The (100) surface plane of tetragonal GdZnAsO [P4/nmm] (t_film = 5.9 Å) was studied in r2SCAN, where its surface energy equals 1.1 J/m2. The (100) surface of Nb8Pt [I4/mmm] (9.7 Å film) was studied in SevenNet-l3i5 (machine-learned potential), where its surface energy equals 2.2 J/m2. The (110) surface plane of tetragonal CoPt2Ni [P4/mmm] (t_film = 3.8 Å) was studied in rVV10+SOC (remark: doubtful: it includes the strain energy of another functional's geometry), where its surface energy equals 2.2 J/m2. The (100) surface of KAgSe [P4/nmm] (17.8 Å film) was studied in PBEsol, where its surface energy equals 0.4 J/m2. The (110) surface plane of tetragonal Mg2PdBi [P4/mmm] (t_film = 4.6 Å) was studied in PET-OMat-S (machine-learned potential), where its surface energy equals 0.6 J/m2. The (11-20) surface of MgSc4AgZn2 [R-3m] (7.2 Å film) was studied in r2SCAN+SOC (remark: doubtful: it includes the strain energy of another functional's geometry), where its surface energy equals 1.3 J/m2. Within EAM (force field), the (100) surface plane of tetragonal TiMo8 [I4/mmm] (t_film = 9.4 Å) is found to have a surface energy of 2.5 J/m2. Within HSE06, the (001) surface plane of cubic Cr4SnS8 [F-43m] (t_film = 5.0 Å) (remark: doubtful: it includes the strain energy of another functional's geometry) is found to have a surface energy of 0.3 J/m2. Within r2SCAN-L, the (001) surface plane of monoclinic Ti2RhS4 [C2/m] (t_film = 10.4 Å) (remark: doubtful: it includes the strain energy of another functional's geometry) is found to have a surface energy of 1.6 J/m2. The (010) surface plane of monoclinic Hg2Zn2S3Se [Cm] (t_film = 8.0 Å) was studied in PBEsol, where its surface energy equals 0.3 J/m2. Within r2SCAN, the (11-20) surface plane of trigonal MgLaNi2Ga2 [P-3m1] (t_film = 8.4 Å) is found to have a surface energy of 1.3 J/m2. The (110) surface plane of monoclinic IrAsTe [P21/c] (t_film = 13.1 Å) was studied in r2SCAN, where its surface energy equals 1.5 J/m2. The (100) surface plane of tetragonal CoPd3Ni4 [I4/mmm] (t_film = 5.5 Å) was studied in SevenNet-l3i5 (machine-learned potential), where its surface energy equals 1.7 J/m2. The (010) surface plane of monoclinic CuAlSTe [Cc] (t_film = 7.9 Å) was studied in PBEsol+D3(BJ) (remark: doubtful: it includes the strain energy of another functional's geometry), where its surface energy equals 0.8 J/m2. The (010) surface plane of monoclinic CrPtNi3 [C2/m] (t_film = 5.4 Å) was studied in HSE06 (remark: doubtful: it includes the strain energy of another functional's geometry), where its surface energy equals 2.3 J/m2. Within r2SCAN, the (101) surface plane of tetragonal CoNi2Ga3 [P4/mmm] (t_film = 10.7 Å) is found to have a surface energy of 1.8 J/m2. Within PBEsol, the (100) surface of W3MoC4 [Imm2] (5.8 Å film) is found to have a surface energy of 4.1 J/m2. Within r2SCAN+SOC, the (101) surface plane of tetragonal HfTa2Al2 [P4/mbm] (t_film = 10.8 Å) (remark: doubtful: it includes the strain energy of another functional's geometry) is found to have a surface energy of 2.5 J/m2. Within HSE12s, the (110) surface plane of cubic RhAuCuZn [F-43m] (t_film = 4.3 Å) (remark: doubtful: it includes the strain energy of another functional's geometry) is found to have a surface energy of 1.3 J/m2. Within r2SCAN, the (11-20) surface plane of rhombohedral CuGePSe [R3m] (t_film = 9.6 Å) is found to have a surface energy of 0.6 J/m2. Within MACE-MPA-0 (machine-learned potential), the (100) surface of Pt5Sn [C2/m] (4.2 Å film) is found to have a surface energy of 1.8 J/m2. Within PBEsol, the (100) surface of SrNiGeN [P4/nmm] (5.6 Å film) is found to have a surface energy of 1.3 J/m2. Within r2SCAN+D4, the (11-20) surface plane of trigonal Sr2CN2F2 [P-3m1] (t_film = 6.0 Å) is found to have a surface energy of 0.7 J/m2. Within PBEsol, the (100) surface of Zr2Co2Al [P4/mbm] (10.3 Å film) is found to have a surface energy of 2.2 J/m2.